Relaxed structures from a DFT study of CH3 adsorbed on Si-terminated NbSi2(10-12) precovered with 15.6 Si per nm²

They can include metastable forms and reference structures, such as a clean host or a free molecule. Learned potentials proposed many of the starting structures, and made any amorphous part.

A slab (CH3Nb27Si84), relaxed in rev-vdW-DF2 with the first 45 atoms held:
115
Lattice="14.3393 0 0 -4.658 10.7008 0 0 0 25" pbc="T T F"
Si 10.837 1.617 6
Si 6.56 2.243 6.037
Si -0.275 5.184 6
Si 9.787 5.81 6.037
Si 2.952 8.751 6
Si -1.325 9.377 6.037
Si 13.782 0.504 6.487
Si 2.67 4.071 6.487
Si 5.897 7.638 6.487
Nb 8.364 0.541 6.881
Si 4.105 1.081 6.863
Nb 11.592 4.108 6.881
Si 7.332 4.648 6.863
Nb 0.479 7.674 6.881
Si 10.559 8.215 6.863
Nb 0.284 2.986 7.313
Nb 3.511 6.553 7.313
Nb 6.738 10.12 7.313
Nb 1.702 0.082 7.744
Nb 4.929 3.648 7.744
Nb 8.156 7.215 7.744
Si 9.119 3.031 7.763
Si -1.993 6.598 7.763
Si 1.234 10.165 7.763
Si 12.238 1.901 8.138
Si 1.126 5.468 8.138
Si 4.353 9.035 8.138
Si 6.803 2.023 8.588
Si 2.526 2.649 8.626
Si 10.03 5.59 8.588
Si 5.753 6.216 8.626
Si -1.082 9.157 8.588
Si 8.981 9.783 8.626
Si 9.748 0.911 9.076
Si -1.364 4.478 9.076
Si 1.863 8.045 9.076
Nb 4.331 0.947 9.47
Si 0.071 1.487 9.451
Nb 7.558 4.514 9.47
Si 3.298 5.054 9.451
Nb 10.785 8.081 9.47
Si 6.525 8.621 9.451
Nb 10.589 3.393 9.901
Nb -0.523 6.96 9.901
Nb 2.704 10.526 9.901
Nb 12.004 0.495 10.329
Si 5.102 3.443 10.306
Nb 0.885 4.057 10.302
Si -2.812 10.537 10.341
Si 8.345 7.029 10.351
Nb 4.106 7.638 10.354
Si 8.216 2.264 10.724
Si 11.455 5.865 10.699
Si 0.319 9.412 10.705
Si 2.666 2.382 11.134
Si 6 6.005 11.121
Si 12.857 3.064 11.164
Si 1.711 6.63 11.154
Si 9.215 9.535 11.201
Si 4.92 10.178 11.21
Si 5.811 1.29 11.61
Si 8.963 4.939 11.652
Si -2.166 8.404 11.692
Nb 6.753 8.507 12.003
Nb 0.293 1.36 12.128
Si 10.408 1.907 12.078
Nb 3.565 4.982 12.112
Si -0.736 5.471 12.083
Si 2.53 8.986 12.116
Nb 3.345 0.238 12.444
Nb 6.559 3.76 12.469
Nb 9.776 7.371 12.661
Nb 11.199 4.426 12.829
Si 12.128 0.301 12.928
Si 4.226 2.644 12.928
Si 1.102 4.089 12.873
Nb 0.081 7.987 12.904
Si 4.489 7.433 13.046
Nb 7.969 0.828 13.138
Si 7.328 6.257 13.286
Si -3.552 9.809 13.316
Si 8.876 3.283 13.522
Si 0.985 10.347 13.521
Si 12.842 2.614 13.681
Si 2.112 6.569 13.702
Si -2.122 6.713 13.771
Si 5.368 10.016 13.818
Si 8.045 8.825 14.259
Si 5.298 5.061 14.365
Si 0.958 2.514 14.589
Si 6.189 2.391 14.684
Si 13.842 0.283 14.804
Si 2.99 4.192 14.75
Si 3.852 1.795 15.082
Si -1.603 10.264 15.062
Si 8.942 6.294 15.192
Si 9.809 1.636 15.26
Si 12.172 4.338 15.323
Si 3.749 7.865 15.335
Si 0.249 6.85 15.381
Si 2.597 9.96 15.381
Si 9.869 4.119 15.451
Si 10.797 7.692 15.454
Si 0.373 9.141 15.609
Si 6.089 8.732 15.815
Si 6.642 6.41 15.88
Si -0.874 2.357 16.138
Si 7.699 1.386 16.163
Si 2.367 6.038 16.225
Si -3.562 9.908 16.329
Si -1.763 6.316 16.524
H 6.473 10.631 17.4
C 6.393 9.539 17.502
H 7.334 9.156 17.928
H 5.573 9.306 18.197

A slab (CH3Nb27Si84), relaxed in rev-vdW-DF2 with the first 45 atoms held:
115
Lattice="14.3393 0 0 -4.658 10.7008 0 0 0 25" pbc="T T F"
Si 10.837 1.617 6
Si 6.56 2.243 6.037
Si -0.275 5.184 6
Si 9.787 5.81 6.037
Si 2.952 8.751 6
Si -1.325 9.377 6.037
Si 13.782 0.504 6.487
Si 2.67 4.071 6.487
Si 5.897 7.638 6.487
Nb 8.364 0.541 6.881
Si 4.105 1.081 6.863
Nb 11.592 4.108 6.881
Si 7.332 4.648 6.863
Nb 0.479 7.674 6.881
Si 10.559 8.215 6.863
Nb 0.284 2.986 7.313
Nb 3.511 6.553 7.313
Nb 6.738 10.12 7.313
Nb 1.702 0.082 7.744
Nb 4.929 3.648 7.744
Nb 8.156 7.215 7.744
Si 9.119 3.031 7.763
Si -1.993 6.598 7.763
Si 1.234 10.165 7.763
Si 12.238 1.901 8.138
Si 1.126 5.468 8.138
Si 4.353 9.035 8.138
Si 6.803 2.023 8.588
Si 2.526 2.649 8.626
Si 10.03 5.59 8.588
Si 5.753 6.216 8.626
Si -1.082 9.157 8.588
Si 8.981 9.783 8.626
Si 9.748 0.911 9.076
Si -1.364 4.478 9.076
Si 1.863 8.045 9.076
Nb 4.331 0.947 9.47
Si 0.071 1.487 9.451
Nb 7.558 4.514 9.47
Si 3.298 5.054 9.451
Nb 10.785 8.081 9.47
Si 6.525 8.621 9.451
Nb 10.589 3.393 9.901
Nb -0.523 6.96 9.901
Nb 2.704 10.526 9.901
Nb 12.005 0.487 10.335
Si 5.094 3.454 10.326
Nb 0.885 4.058 10.303
Nb 4.107 7.648 10.337
Si -2.803 10.547 10.322
Si 8.322 7.03 10.362
Si 8.223 2.263 10.7
Si 11.477 5.86 10.725
Si 0.329 9.403 10.709
Si 12.829 3.036 11.122
Si 2.674 2.397 11.159
Si 5.959 5.975 11.171
Si 1.713 6.635 11.181
Si 9.221 9.52 11.179
Si 4.931 10.18 11.29
Si 5.765 1.325 11.612
Si 9.004 4.924 11.628
Si -2.147 8.387 11.673
Nb 0.26 1.348 12.039
Nb 6.793 8.473 12.049
Si 10.39 1.908 12.088
Nb 3.528 5.005 12.101
Si -0.67 5.429 12.121
Si 2.551 9.043 12.101
Nb 3.377 0.213 12.388
Nb 6.576 3.764 12.51
Nb 9.807 7.363 12.68
Si 12.11 0.303 12.933
Si 1.154 3.862 12.925
Nb 11.227 4.403 12.854
Si 4.39 7.47 12.945
Nb 7.928 0.912 13.014
Si 4.192 2.697 13.016
Nb 0.069 8.015 12.958
Si 7.439 6.152 13.173
Si -3.555 9.876 13.27
Si 8.908 3.27 13.508
Si 1.038 10.343 13.509
Si -1.021 3.022 13.592
Si 2.157 6.548 13.763
Si -2.104 6.691 13.759
Si 8.302 8.97 14.185
Si 10.114 0.049 14.254
Si 13.944 0.534 14.657
Si 5.958 8.4 14.719
Si 6.134 2.351 14.891
Si 5.698 4.769 14.851
Si -1.497 9.932 14.873
Si 3.731 1.525 14.987
Si 1.723 2.879 15.04
Si 3.335 4.65 14.953
Si 8.97 6.217 15.215
Si 3.565 8.165 15.251
Si 9.991 4.072 15.444
Si 12.325 4.215 15.411
Si 10.813 7.633 15.446
Si 2.609 10.344 15.411
Si 0.389 6.858 15.458
Si 9.163 1.802 15.558
Si 0.523 9.145 15.666
Si 6.764 6.533 16.015
Si -0.438 2.416 16.192
Si -3.486 9.899 16.162
Si 2.566 6.357 16.395
Si -1.679 6.286 16.484
Si 7.248 1.527 16.927
C 6.49 6.799 17.864
H 5.414 6.898 18.073
H 7.005 7.713 18.198
H 6.885 5.941 18.427

A slab (CH3Nb27Si84), relaxed in rev-vdW-DF2 with the first 45 atoms held:
115
Lattice="14.3393 0 0 -4.658 10.7008 0 0 0 25" pbc="T T F"
Si 10.837 1.617 6
Si 6.56 2.243 6.037
Si -0.275 5.184 6
Si 9.787 5.81 6.037
Si 2.952 8.751 6
Si -1.325 9.377 6.037
Si 13.782 0.504 6.487
Si 2.67 4.071 6.487
Si 5.897 7.638 6.487
Nb 8.364 0.541 6.881
Si 4.105 1.081 6.863
Nb 11.592 4.108 6.881
Si 7.332 4.648 6.863
Nb 0.479 7.674 6.881
Si 10.559 8.215 6.863
Nb 0.284 2.986 7.313
Nb 3.511 6.553 7.313
Nb 6.738 10.12 7.313
Nb 1.702 0.082 7.744
Nb 4.929 3.648 7.744
Nb 8.156 7.215 7.744
Si 9.119 3.031 7.763
Si -1.993 6.598 7.763
Si 1.234 10.165 7.763
Si 12.238 1.901 8.138
Si 1.126 5.468 8.138
Si 4.353 9.035 8.138
Si 6.803 2.023 8.588
Si 2.526 2.649 8.626
Si 10.03 5.59 8.588
Si 5.753 6.216 8.626
Si -1.082 9.157 8.588
Si 8.981 9.783 8.626
Si 9.748 0.911 9.076
Si -1.364 4.478 9.076
Si 1.863 8.045 9.076
Nb 4.331 0.947 9.47
Si 0.071 1.487 9.451
Nb 7.558 4.514 9.47
Si 3.298 5.054 9.451
Nb 10.785 8.081 9.47
Si 6.525 8.621 9.451
Nb 10.589 3.393 9.901
Nb -0.523 6.96 9.901
Nb 2.704 10.526 9.901
Nb 12.008 0.497 10.329
Si 5.09 3.442 10.294
Nb 0.881 4.066 10.319
Si 8.315 7.016 10.332
Nb 4.106 7.64 10.348
Si -2.8 10.553 10.33
Si 8.194 2.276 10.699
Si 11.452 5.838 10.726
Si 0.319 9.403 10.718
Si 2.691 2.384 11.14
Si 5.994 5.999 11.149
Si 12.844 3.048 11.184
Si 1.709 6.62 11.168
Si 9.244 9.572 11.169
Si 4.934 10.17 11.176
Si 5.788 1.291 11.604
Si 9 4.898 11.642
Si -2.135 8.39 11.679
Si 10.378 1.878 11.959
Nb 0.322 1.373 12.143
Nb 3.56 4.979 12.101
Nb 6.763 8.51 12.076
Si 2.514 9.022 12.103
Si -0.729 5.489 12.165
Nb 3.384 0.206 12.414
Nb 6.552 3.753 12.425
Nb 9.737 7.364 12.472
Si 12.21 0.278 12.909
Si 1.15 3.972 12.904
Nb 11.219 4.4 12.944
Nb 7.985 0.904 13.036
Si 4.232 2.645 12.984
Si 4.395 7.366 12.966
Nb 0.064 8.022 13.004
Si 7.388 6.173 13.277
Si -3.571 9.803 13.291
Si 8.77 3.396 13.619
Si 1.068 10.379 13.584
Si -0.968 3.114 13.731
Si 2.109 6.523 13.736
Si -2.29 6.833 13.711
Si 5.27 10.076 13.678
Si 8.351 8.85 14.216
Si 10.576 1.659 14.423
Si 5.505 4.788 14.575
Si 13.926 0.383 14.749
Si 6.237 2.372 14.789
Si 1.519 2.455 14.819
Si 3.108 4.35 14.77
Si 6.025 8.173 14.811
Si -1.411 9.884 14.859
Si 3.862 1.513 15.026
Si 9.126 6.549 15.115
Si 3.631 7.943 15.25
Si 2.838 10.18 15.419
Si 12.104 4.225 15.51
Si 9.745 4.28 15.544
Si 0.396 6.925 15.493
Si -3.176 7.55 15.841
Si 0.634 9.228 15.771
Si 8.288 1.717 15.944
Si 6.853 6.298 15.965
Si -0.578 2.366 16.143
Si -3.348 9.889 16.197
Si 2.506 6.108 16.307
Si -1.484 6.132 16.7
C -1.093 5.799 18.518
H -0.255 5.09 18.602
H -1.969 5.366 19.024
H -0.815 6.735 19.025
